Calculated properties

Σ = 25 [112̄] symmetrical tilt boundary with a (534) boundary plane in b.c.c. molybdenum
functional: RPBE
remark: the same calculation in r2SCAN missed its lab check
excess energy of the grain boundary per unit area: 1.726 J/m2

the gas-phase dissociative electron attachment e⁻ + Mg(EtCp)2 → Mg(EtCp)⁻ + EtCp
functional: r²SCAN-D4//ωB97X-D3(BJ)
remark: not checked against measurements
reaction threshold energy from thermochemistry at 0 K: 2.37 eV

the gas-phase dissociative electron attachment e⁻ + BCl3(OMe2) → BCl2(OMe2)⁻ (as loosely held pieces) + Cl
functional: r²SCAN-D4//ωB97X-D3(BJ)
remark: not checked against measurements
reaction threshold energy from thermochemistry at 0 K: 2.39 eV

gaseous FeCp(SiH3)(CO)2, name: dicarbonyl(cyclopentadienyl)(silyl)iron
functional: ωB97M-V without VV10//ωB97X-D3(BJ)
molecular dipole moment: 3.65 D

zincblende ZnO with 8.33% Be cation substitution, unstressed, disorder represented by a single Zn₄₄Be₄O₄₈ quasirandom cell
functional: HSE06 on r²SCAN+rVV10 geometries
remark: not checked against measurements
energy above the wurtzite phase: 21.1 meV per formula unit

MeSH adsorbed on Ru(0001), with a quarter layer of O in hcp hollows (2×2), molecular adsorption, coverage 0.99 nm⁻²
functional: r²SCAN+rVV10
net atoms-in-molecules (Bader) charge on the adsorbate: 0.15 e
work function change upon adsorption: -0.84 eV

baddeleyite-type hafnium dioxide, pair made of tungsten on the hafnium site and a vacancy on the oxygen sublattice, ground-state configuration in each charge state
functional: DD-r²SCAN
remark: the supercell may bias an open shell's anisotropy; not checked against measurements
formation energy shift per percent of tensile biaxial (001) strain, q = -1, at E_F = E_V: 4 meV/%
strain derivative of the defect formation energy under uniaxial tension along [100], charge state -1, Fermi level at the VBM: -72 meV/%

bixbyite indium sesquioxide, iron at an interstitial site, q = +2, 4 unpaired spins, without phonon-carrier scattering
functional: PBEsol (partly with r²SCAN force constants) + T-matrix and Boltzmann transport
remark: the same calculation in r2SCAN missed its lab check on dopants that give free carriers; the defect's scattering is probably a little low; leaves out scattering by the defect's spin or reorientation; may not be converged in the phonon mesh; rough, as it's largely extrapolated to long waves; rough, as an atom is too loosely held to be harmonic
phononic thermal conductivity at 300 K with 1 × 10²¹ defects per cubic centimetre: 3.45 W/m·K

cubic boron arsenide (F4̄3m), silicon on the boron site, in the q = +1 charge state
functional: HSE06
d_Si–As (4 nearest As): 2.27 Å
force constant k of the Si–As stretch (4 nearest As atoms): 12.8 eV/Å²

InGaZnO4 (R3m) with W on 11.1% of the In sites (1.4×10²¹ cm⁻³), crystal with Ga and Zn in separate layers, periodic array of neutral dopants, at the undoped r2SCAN lattice, site symmetry m, no spin-orbit coupling
functional: r²SCAN
remark: not checked against measurements; its carriers are neither clearly free nor bound
W share of the CB edge: 5.4 %
energy of the minority-spin conduction band edge relative to the majority-spin edge: 0.083 eV

formation of VO(SiH₂Cl)Cl₂ from VOCl₃ and SiH₂ via gas-phase insertion
functional: transition-state theory with Eckart tunneling on PBE0-D3(BJ)//ωB97X-D3(BJ)
remark: the same calculation in ωB97M-V missed its lab check on rates; overstated, as the saddle lies below the reactants; may be far slower at low pressure
log10(k_∞/cm³ molecule⁻¹ s⁻¹) at 100 °C: -9.4
log10(k_∞/cm³ molecule⁻¹ s⁻¹) at 200 °C: -9.6
log10(k_∞/cm³ molecule⁻¹ s⁻¹) at 300 °C: -10.1
log10(k_∞/cm³ molecule⁻¹ s⁻¹) at 400 °C: -10.4

tetragonal barium titanium oxide, indium on the titanium site, chemical potentials referenced to the elemental phases
functional: HSE06
remark: the perfect host is probably unstable at 0 K; a hybrid suits this metal reservoir poorly; not checked against measurements
defect formation energy with E_F halfway between the VBM and CBM: 5.67 eV
equilibrium charge state for a mid-gap Fermi level: -1 e
formation energy at the VBM for charge state -1: 7.35 eV